DFT results

an extra carbon atom in an interstitial position near the Al2O3/SiC(0001) boundary (4H polytype) (1.7 Å into the amorphous Al2O3 from interface 2, the C face, (000-1), of 4H-SiC against Al2O3, bonded to 1 Al + 2 O at charge 0, bonded to 2 Al + 1 O at charge -4, Fermi level at the VBM of 4H-SiC, against graphite) was studied in r²SCAN (remark: one site in one model; includes a wider rearrangement of the stack; its rebonding leaves an atom further out short of a bond; involves a charge that breaks a bond of the interface's own; the defect moves or rebonds away from this site; not converged with the cell's size; not checked against measurements), where its formation energy, charge state -1 equals 2.88 eV.
Within HISS, a vacant O site near the interface of orthorhombic-phase HfO2(100) on amorphous Al2O3 (0.1 Å into the amorphous Al2O3 from interface 2, at a site bonded to 2 Al + 2 Hf, Fermi level at the VBM of orthorhombic HfO2, against O2 molecules) (remark: one site in one model; a lower structure may be missing; not checked against measurements) is found to have a formation energy, charge state +2 of -3.66 eV.
interstitial fluorine near the Si4O5N2/Si(001) heterointerface (0.6 Å into the amorphous Si4O5N2 from interface 2, bonded to 1 Si at charge +1, bonded to 1 Si at charge -1, Fermi level at the VBM of Si, against F2 molecules) was studied in r²SCAN (remark: one site in one model; includes a wider rearrangement of the stack; the defect moves or rebonds away from this site; not checked against measurements), where its formation energy, charge state -1 equals -2.77 eV.
Within optB88-vdW//rev-vdW-DF2, atomic oxygen adsorbed on molybdenum (321) with N(CH3)2 preadsorbed at 3.6 per nm² (1.11 nm² cell) (remark: the same calculation in rev-vdW-DF2 missed its lab check on clean surfaces) is found to have a formation energy (reference species: H2O(g), H2(g)) of -1.85 eV and an adsorption energy difference from the bare surface (positive if weaker) of 0.04 eV.
Within optB88-vdW//rev-vdW-DF2, Zr(cyclo[CCHCHCHCH])CpCl2 adsorbed on Si-terminated ZrSi2(021) (axes c < a < b) (remark: the same calculation in rev-vdW-DF2 missed its lab check) is found to have a formation energy relative to Zr(s), CH4(g), HCl(g) and H2(g) of 4.77 eV.
Cu_In near the a-HfO2/a-In3GaZn2O8 interface (0.6 Å into the amorphous In3GaZn2O8 from interface 2, at a site bonded to 6 O, Fermi level at the VBM of amorphous In3GaZn2O8, against fcc Cu and tetragonal In) was studied in r²SCAN (remark: one site in one model; a lower electronic state wasn't relaxed; not checked against measurements), where its formation energy, charge state -2 equals 6.97 eV.
Within HISS, Si on Hf's site near the interface of monoclinic HfO2(001) on amorphous SiO2 (0.4 Å into the monoclinic HfO2 from interface 2, at a site bonded to 7 O, Fermi level at the VBM of monoclinic HfO2, against Si and hcp Hf) (remark: one site in one model; a hybrid's energy for a metal is a doubtful reference; not checked against measurements) is found to have a formation energy, charge state +2 of -0.69 eV and a formation energy, charge state 0 of 2.96 eV.
atomic O adsorbed on Ir(211) precovered with 9.1 O per nm² (1.09 nm² cell) was studied in r2SCAN+rVV10//rev-vdW-DF2 (remark: the same calculation in rev-vdW-DF2 missed its lab check on clean surfaces; the layer rearranges into a higher form than its reference, and a lower one may exist; the layer has a lower arrangement that the search missed; the search may have missed a lower arrangement of the layer), where its formation energy (reference species: H2O(g), H2(g)) equals 1.21 eV and its adsorption energy difference from the bare surface (positive if weaker) equals 1.43 eV.
Within optB88-vdW//rev-vdW-DF2, TiF adsorbed on Al-terminated γ-TiAl(110) precovered with 17.5 Al per nm² (1.37 nm² cell) (remark: the same calculation in rev-vdW-DF2 missed its lab check on clean surfaces) is found to have a formation energy E_f with respect to solid titanium and gaseous HF and H2 of -1.72 eV and an adsorption energy difference from the bare surface (positive if weaker) of 0.02 eV.
Within rev-vdW-DF2, CH3O adsorbed on Ru(0001) precovered with 5.9 CH3 per nm² (1.02 nm² cell) (remark: this method missed its lab check on clean surfaces) is found to have a ΔE_form with CH4, H2O and H2 gases as the energy reference of 0.71 eV and an adsorption energy difference from the bare surface (positive if weaker) of 0.37 eV.
interstitial hydrogen near the HfO2/Si(001) heterointerface (0.2 Å into the Si from interface 1, the upper (001) face of Si against HfO2, bonded to 1 O at charge +1, bonded to 2 Hf at charge -1, Fermi level at the VBM of Si, against H2 molecules) was studied in HSE06 (remark: one site in one model; its depth differs with its charge; not checked against measurements), where its formation energy, charge state +1 equals -1.17 eV and its formation energy, charge state -1 equals 1.69 eV.
interstitial H near the interface of Si3N4 on GaN(1-100) (5.8 Å into the GaN from interface 2, bonded to 1 Ga + 1 N at charge +1, bonded to 3 Ga at charge -1, Fermi level at the VBM of GaN, against H2 molecules) was studied in r²SCAN (remark: one site in one model; the H stays a proton, with its electrons on the stack's own atoms; not checked against measurements), where its formation energy, charge state 0 equals 2.84 eV.